First-principles data

InAl3P4 (P-43m, #215), oxygen replacing phosphorus (OP), alloy with an ordered atomic arrangement | DD-RSH-CAM | shortest O–Al bond length, q = +1: 1.84 Å | Δr(O) from the lattice site, q = +1: 0.57 Å | shortest O–Al bond length, q = -1: 1.74 Å | Δr(O) from the lattice site, q = -1: 1.02 Å